Calculated properties

formula & symmetry & case & method & calculated min. direct gap [eV] \\
\hline
MgCd2O3(11-20) & P3m1, #156 & 8.7 Å thick film & HSE & 2.213 \\